At the r2SCAN level, ordered Ge0.5Si0.5 (space group C2/m) shows an effective mass of holes in the b direction of 0.15 m0, a hole mass along an axis tilted 2° from [101] of 0.32 m0 and a m_h* (21° from c) of 0.40 m0.
At the r2SCAN level, ZrPd3Rb2S6 (space group Fmmm) shows an electron band mass of 0.89 m0.
According to r2SCAN, CuPd3Sr2Si2 (space group P3m1) has a density of states at the Fermi energy of 0.46 per eV per atom.
At the r2SCAN level, Fe5CaAs3 (space group P2_1/m) shows a total magnetic moment per atom of 0.40 μB per atom.